Simulation summary

cubic Bi3Ga5O12 in No. 230; DFT-HSE06; theoretical smallest direct gap: 4.55 eV; theoretical band gap including spin-orbit coupling: 3.77 eV; density: 7.89 g/cm³
triclinic Ca3Co4O32P8SnSr4 in No. 1, carriers: holes; DFT-HSE06 (remark: without spin-orbit coupling); HSE06 hole effective mass along the lightest direction: 14.94 m₀; maximum effective mass of holes over all directions with the HSE06 hybrid functional: 45.79 m₀; assured valence-band density of states effective mass at the HSE06 level: 6.24 m₀; p-type Fermi surface complexity factor calculated with the HSE06 hybrid functional: 0.3; assured hole complexity factor calculated with the HSE06 hybrid functional: 0.3; smallest HSE06 direct gap between the top two valence bands near the band edge: 0.71 eV
Ag3PTe4 in Pmn21; HSE06 with spin-orbit coupling where it matters, at 300 K; density of states effective mass of holes calculated with the HSE06 hybrid functional: 0.33 m₀
tetragonal B6CoCr9 in No. 87; DFT-r2SCAN; maximum local moment m_max: 1.56 Bohr magnetons; magnetic polarization J: 0.00 T; magnitude of the spin polarization at the Fermi level: 0.00 %; energy by which FM order is favored over the best competing order: -21 meV per magnetic atom
Sm3Bi5O12 in P1; DFT-HSE06; density: 8.13 g/cm³; ΔE vs. competing phases: 57 meV/atom
rhombohedral IrO12Sc6 in No. 148; DFT-r2SCAN; heat of formation: -3.2 eV/atom
Ag2BeSiS4 in I-4, interstitial N; r2SCAN, against HSE06's band edges; donor CTL below the CB minimum: 2.58 eV; acceptor ionisation energy (EA − EV): 1.87 eV; deepest defect level measured from the nearest band edge: 1.51 eV
orthorhombic BFe2GaO5 in No. 55; r2SCAN+U; modulus of rigidity: 60 GPa; modulus of elasticity in tension: 161 GPa
Sc3MgC in Pm-3m; DFT (LDA) (remark: the magnetic order is undecided); maximum local moment m_max: 0.08 Bohr magnetons; magnetic polarization J: 0.08 T; magnitude of the spin polarization at the Fermi level: 3 %; energy by which FM order is favored over the best competing order: 2 meV per magnetic atom
rhombohedral La4Mg3Sn (11-20) in No. 166; r2SCAN+rVV10; E_vac − EF: 3.1 eV
tetragonal Al4CaIrSi2 (102) in No. 123; RPBE (remark: on (102), next to Al and Si, at a higher saddle than the lowest, with the bond at 1.31 Å); RPBE transition-state energy for N2 dissociation: 1.955 eV
rhombohedral Ba2FN in No. 166; r2SCAN+rVV10; total magnetic moment per atom: 0.0 μ_B/atom
orthorhombic CoTaV (100) in No. 38; DFT-r2SCAN; specific surface energy: 2.9 J/m2
orthorhombic MnOs3 in No. 47; DFT-r2SCAN; heat of formation: 0.1 eV/atom
trigonal BiSb2Te3 in No. 164; r2SCAN+D4; bulk modulus: 30 GPa
orthorhombic ordered GeSe0.75S0.25 in No. 31; DFT-r2SCAN; atomic volume: 23 A^3/atom